First-principles data

[LDA] ruthenium palladium arsenide (RuPdAs) (F-43m): N(E) within ~0.2 eV of EF = 0.463 states/eV per atom, ⟨vF⟩ = 6.260 10⁵ m/s
[LDA] beta-copper iodide (P-3m1), two-dimensional crystal, 3L: CBM effective mass = 0.23 m_0
[r2SCAN+rVV10] zirconium titanium tin silicide (Zr3Ti3Sn2Si) (P-62m), Mo-on-Zr substitution, 1 out of 9 (remark: doubtful: it includes the strain energy of another functional's geometry): substitution energy = 1.57 eV
[PBEsol] BaAg2GeS4 (I222), (001) surface, 15.9 Å film: conduction band minimum below the vacuum level = 3.83 eV